First-principles data

| Formula | Space group | Case | Functional | Remark | Result | lab value |
|---|---|---|---|---|---|---|
| clean Ru(0001) surface | - | reaction [CH3S]* + Ru(tmm)(CO)3 → [CH3S]Ru(tmm)(CO)2* + CO (Ru(tmm)(CO)3 = tricarbonyl(trimethylenemethane)ruthenium) at a full inhibitor layer of methanethiol (bound by MeSH → CH3S* + ½ H2; 6.3 per nm²), less one molecule per cell,, 1.57 nm² cell, gas at 10 Pa | transition-state theory on rev-vdW-DF2//r2SCAN+rVV10 | not checked against measurements; a spectator ligand has slipped on or left its metal; from a constrained structure, not a true saddle; the product can fall back, so it assumes a further step that takes 1 s; the separated products may be too high; with estimated vibrations | base-10 logarithm of the per-site net rate in s⁻¹ at 150 °C, assuming no competing reactions -10.0; base-10 logarithm of the per-site net rate in s⁻¹ at 250 °C, assuming no competing reactions -8.3; base-10 logarithm of the per-site net rate in s⁻¹ at 350 °C, assuming no competing reactions -6.9 | - |
| gas-phase dissociation InMe(OtBu)⁻ → InMe + OtBu⁻ | - | - | ωB97M-V//ωB97X-D3(BJ) | not checked against measurements | D(0 K) 1.92 eV | - |
| dissociation of adsorbed MoO₂ into adsorbed MoO and O on O-precovered Mo(110) (10.7 O atoms per nm²) | - | 1.12 nm² cell | r2SCAN+rVV10//rev-vdW-DF2 | this method puts whole depositions too far uphill; the layer rearranges into a higher form than its reference, and a lower one may exist; an adsorbed state may be short-lived; the layer has a lower arrangement that the search missed | Δ_rE for separately adsorbed species -0.79 eV | - |
| amorphous indium-zinc oxide (1:1 In:Zn) | - | O atom (neighbours In at 2.10 Å (which has 6 O), In at 2.18 Å (5 O), In at 2.20 Å (6 O), In at 2.22 Å (6 O)), defect-free, quenched sample 1, 1 eV broadening, energy scale calibrated to ZnO's measured peak | r2SCAN with a full core hole | such values missed their lab check; a learned potential made the glass | X-ray absorption onset E_onset at the O K edge (0.25 Mb criterion) 531.47 eV; O K-edge XAS intensity-weighted average energy (IWAE, 528–548 eV) 538.22 eV; photon energy of the 1st of 2 absorption maxima at the oxygen K edge 533.8 eV; photon energy of O K-edge absorption peak 2 of 2 538.7 eV | - |
| amorphous SiO₂ with a surface OH density of 4.1 nm⁻² | - | etch step (*O)SiF3 + PF5(g) → *OPF4 + SiF4(g) (PF5 breaking the last Si-O back bond; once the site has reacted with 2 HF), at the Si that starts bonded to F at 1.56, F at 1.57, F at 1.57 and O at 1.60 Å, whose 1.60 Å bond breaks, 1.45 nm² cell | HSE06-D3(BJ)//r2SCAN+rVV10 | r2SCAN+rVV10 missed its lab check on barriers; one patch of a glass that a learned potential made; one site of one small amorphous model; the surface is metastable, as it has a lower form | ΔE‡ relative to the adsorbed reactants 1.38 eV; energy of the transition state with respect to the infinitely separated reactants 1.03 eV; E_a,rev (from adsorbed products) 1.17 eV; overall E_a (max. rise from any state to a later one, incl. desorption) 1.38 eV | - |
| EtOH adsorbed on Si(110), with one H on each top Si atom | - | coverage 0.80 per nm², intact | RPBE-D3//r2SCAN+rVV10 | not checked against measurements | E_ads (negative for stable adsorption) -0.24 eV | - |
| amorphous InGaZnO4 | - | O atom (bonded to 2 In and 1 Ga; 3.97 Å from the defect) at an O vacancy (charge 0; the missing O was bonded to 3 In and 1 Ga; nearest metals In at 1.9 Å, In at 2.0 Å, In at 2.5 Å, Ga at 2.5 Å and Ga at 2.9 Å) | r2SCAN | not checked against measurements; a learned potential made the glass; with the core hole its sign may differ | initial-state O 1s core-level binding energy shift relative to the O average in the defect-free film -0.50 eV; initial-state oxygen 1s core-electron binding energy minus that of the same atom without the defect -0.01 eV | - |
| *SiCl₃F → *SiCl₂F + *Cl on NbSi₂(10-12) (Si-terminated) | - | - | RPBE//rev-vdW-DF2 | not checked against measurements | Δ_rE for separately adsorbed species -0.54 eV | - |
| amorphous Al₂O₃ with 7.2 OH/nm² | - | SiH3Cl adsorbed, 1.11 nm² cell, gas at 10 Pa | transition-state theory on rev-vdW-DF2//r2SCAN+rVV10 | not checked against measurements; includes a surface proton's move; one patch of a glass that a learned potential made; the slab has a lower form | base-10 logarithm of the equilibrium fractional coverage of the intact adsorbate at 250 °C, without reactions -5.2 | - |
| gaseous ZnCl(NSi2H6) | - | name: chloro(disilylamido)zinc | binary-encounter-Bethe (BEB) theory on Hartree-Fock orbitals with an ωB97M-V threshold | not checked against measurements | ionization rate constant K_iz for Maxwellian electrons at T_e = 2 eV 2.9e-16 m³/s; ionization rate constant K_iz for Maxwellian electrons at T_e = 3 eV 2.7e-15 m³/s; ionization rate constant K_iz for Maxwellian electrons at T_e = 5 eV 1.9e-14 m³/s; ionization rate constant K_iz for Maxwellian electrons at T_e = 10 eV 1e-13 m³/s | - |
| I/Mo₅Si₃(110) adlayer system with atomic I on the Si termination | - | 1.01 nm² cell | r2SCAN+rVV10//rev-vdW-DF2 | not checked against measurements | E_form per adsorbate (mean, 7.0 nm⁻², I2(g) reference) -1.57 eV; E_form per adsorbate (mean, 8.0 nm⁻², I2(g) reference) -1.36 eV; E_form per adsorbate (mean, 9.0 nm⁻², I2(g) reference) -1.07 eV | - |
| monoclinic HfO₂ | No. 14 | ruthenium interstitial, charge +1, spin 1/2, about Ci symmetry, nucleus: Hf with 7 O at 2.04 to 2.24 Å, 7.03 Å from the atom with the most spin, mean of 2 alike | r2SCAN on HSE06 geometries | - | net unpaired spin inside the atomic Voronoi polyhedron 0.000 electrons | - |
| *MoI₂ → *MoI + *I on t-MoSi₂(112) (tetragonal phase, Si-terminated) | - | - | RPBE//rev-vdW-DF2 | this method puts whole depositions too far uphill | Δ_rE for separately adsorbed species -0.04 eV | - |
| one Ru atom filling a single Al vacancy 2.1 Å beneath the Al/Ni-terminated (110) facet of NiAl | - | - | rev-vdW-DF2 | - | vertical offset of Ru above the highest atoms of the clean substrate -2.10 angstrom; off-center displacement of Ru 0.03 angstrom; Ru–Ni nearest-neighbour distance 2.48 angstrom; Ru–Al nearest-neighbour distance 2.78 angstrom; Bader effective charge of Ru -0.67 e; maximum displacement of the host atoms 0.15 angstrom | - |
| wurtzite CoO(0001) with 5.7 bridging OH per nm² (a model of cobalt's native oxide) versus amorphous Si3N4 with 4.3 NH2 and 4.3 NH per nm² | - | initial uptake of MoF6 with no inhibitor, precursor at 10 Pa | transition-state theory on r2SCAN+rVV10 (no better than guessing on published processes) | this method missed its lab check on sticking probabilities; first steps on ideal surfaces, not a film's selectivity; one patch of a glass that a learned potential made; the slab has a lower form; this approach missed its lab check on selectivity; uptake on oxidised Co may be too high | log10 of the uptake rate ratio, surface-oxidized Co versus Si₃N₄, 250 °C 0.2; log10 of the uptake rate ratio, surface-oxidized Co versus Si₃N₄, 400 °C 1.0; log10 of the uptake rate ratio, surface-oxidized Co versus Si₃N₄, 550 °C 1.7 | - |
| beta-N₄Si₃ | - | complex formed by a substitutional magnesium impurity at the silicon site and a nitrogen-site vacancy, on the N site with 3 Si neighbours at a mean 1.73 Å, net spin 1 μB at charge 0 and 0 μB at charge -1 | HSE06 | one charge is never the lowest (negative U); such energies were too low in their lab check | vertical emission energy for radiative capture of an electron by the defect in charge state 0 3.21 eV; E_abs for hole photoemission to the valence band from q = 0 (vertical) 2.55 eV | - |
| TiSi2 | Fddd | N migration by the interstitial mechanism, with a the shortest axis and c the longest, in the fastest direction, along [010], under 1 bar of N2, as if the solution stayed dilute and no compound formed | PBEsol + harmonic transition-state theory on rescaled r2SCAN geometries and vibrations | not checked against measurements | log₁₀[Φ/(atoms m⁻¹ s⁻¹)] at 100 °C -0.2; log₁₀[Φ/(atoms m⁻¹ s⁻¹)] at 400 °C 7.9; log₁₀[Φ/(atoms m⁻¹ s⁻¹)] at 800 °C 11.7 | - |
| vacancy-compensated Mg-doped zinc-blende Al₀.₇₅Sc₀.₂₅N (12.5% of cation sites substituted, 4.17% of N sites vacant) | - | stress-free, one quasi-random Al30Sc12Mg6N46 cell | LDA | not checked against measurements | lattice parameter a 4.511 angstrom | - |
| clean W(110) surface | - | reaction H2 → H* + H*, 1.13 nm² cell | RPBE//r2SCAN+rVV10 | r2SCAN+rVV10 missed its lab check on barriers; the adsorbed molecule has a nearly broken bond | transition-state energy relative to the adsorbed state 0.04 eV | - |
| otherwise clean 1 ML Ge/Si(001)-(2×1) | - | reaction SiH2* → SiH* + H* (decomposition of an adsorbed fragment; the group's H moves to a surface Ge atom that is bonded to its site) bridging neighbouring atoms of two dimers in one row (Ge and Ge), 2.36 nm² cell | rev-vdW-DF2//r2SCAN+rVV10 | not checked against measurements; the reference surface relaxed to a lower form | energy of reaction 0.39 eV; best-site reaction energy to the product, among the sites sampled -0.21 eV | - |
| hexagonal Cu₄Hf₃Si₂ | No. 189 | r2SCAN structure | r2SCAN + SOC | - | average Fermi velocity 3.34 ×10⁵ m/s | - |
| gas-phase conversion of Ir(acac) into IrH(acac)(OH) by oxidative addition of H₂O | - | acac: acetylacetonate | ωB97M-V//ωB97X-D3(BJ) | - | Eckart tunneling correction factor for the highest transition state at 100 °C 1; Eckart tunneling correction factor for the highest transition state at 200 °C 1; Eckart tunneling correction factor for the highest transition state at 300 °C 1; Eckart tunneling correction factor for the highest transition state at 400 °C 1 | - |
| cubic diamond (C) | - | substitutional aluminum, charge +1, spin 1, about C3v symmetry, nucleus: C with 3 C at 1.51 Å and 1 Al at 1.76 Å, 2.93 Å from the atom with the most spin | HSE06 | probably depends on the cell's size | principal ¹³C hyperfine coupling constant of smallest magnitude -2.62 MHz; middle principal component of the carbon-13 HFC tensor (ordered by magnitude) -2.62 MHz; ¹³C hyperfine principal value A_zz (largest in magnitude) -3.53 MHz; core spin-polarisation contribution to the ¹³C Fermi contact term -0.61 MHz | - |
| gas-phase reaction CH3N(CH3)CH2CH2NCH2 → CH3N(CH3)CH2CH2 + CH2N | - | - | CCSD(T)//PBE0-D3(BJ) | not checked against measurements | ΔH_rxn at 298 K 302.3 kJ mol⁻¹ | - |
| free pair of neutral phosphorus and calcium atoms | - | lowest electronic state found, positive if the Ca end is positive | scalar-relativistic r2SCAN | - | dipole moment at a separation of 1 Å 3.04 D; dipole moment at a separation of 1.1 Å 1.78 D; dipole moment at a separation of 1.2 Å 1.88 D; dipole moment at a separation of 1.3 Å 1.74 D; dipole moment at a separation of 1.4 Å 1.18 D; dipole moment at a separation of 1.5 Å 0.70 D | - |
| cubic O₃SrTi | No. 221 | substitutional zinc impurity at the titanium site | DD-RSH-CAM | - | (+1/+2) level relative to the valence band maximum 0.71 eV; (+1/+2) level's depth below the conduction band minimum 3.56 eV; (-2/+1) level relative to the valence band maximum 1.06 eV; (-2/+1) level's depth below the conduction band minimum 3.21 eV | - |
| gaseous ZrF4(NH3) | - | name: amminetetrafluorozirconium | ωB97M-V//ωB97X-D3(BJ) | - | N 2p component of the MO emptied upon vertical ionization 55 %; F 2p component of the MO emptied upon vertical ionization 37 %; N 2s component of the MO emptied upon vertical ionization 4 %; hole-orbital RMS radius (vertical ionisation) 1.9 angstrom | - |
| surface step RhCl₃* + AlI₂* → AlClI₂* + RhCl₂* on the Al/Rh-terminated (110) face of RhAl | - | - | RPBE//rev-vdW-DF2 | a pose with a barely broken bond is lower; close to its periodic image, so may depend on the cell's size | activation barrier with respect to the separately adsorbed reactants 0.33 eV | - |
| alpha-Ta5Si3 | I4/mcm | - | r2SCAN+rVV10//rev-vdW-DF2 | - | E_form -0.68 eV atom⁻¹ | formation enthalpy -335 kJ/mol (298 K) |
| 4H-CSi | - | complex formed by a substitutional oxygen impurity at the carbon site and a carbon-site vacancy, 4H polytype, charge -1, spin 1/2, on the hexagonal site of C and the quasi-cubic site of C, about Cs symmetry, nucleus: Si with 3 C at 1.89 to 1.94 Å and 1 Si at 2.30 Å, 2.3 Å from the atom with the most spin | HSE06 | - | net unpaired spin inside the atomic Voronoi polyhedron 0.015 electrons; s-projected spin magnetization within the atom's PAW sphere -0.003 electrons; PAW-sphere p spin population of the atom -0.003 electrons; d-orbital spin population in the atom's PAW sphere 0.006 electrons | - |
| the reaction CH3C(CH3)O* → CH3CCH3* + O* on N/Ti-terminated TiN(100) | - | - | r2SCAN+rVV10//rev-vdW-DF2 | not checked against measurements | Δ_rE for separately adsorbed species 0.43 eV | - |
| zinc-blende GaAs | F-43m | Mg on Ga's site, charge -1, atom: Ga with 4 As at 2.42 to 2.47 Å, 4.0 Å from the defect | HSE06 ΔSCF on r2SCAN geometries | such values missed their lab check, which had only other elements; one k-point can split like atoms by about 0.3 eV | E_B(Ga 2p) − E_B(Ga 2p, perfect crystal) -0.28 eV | - |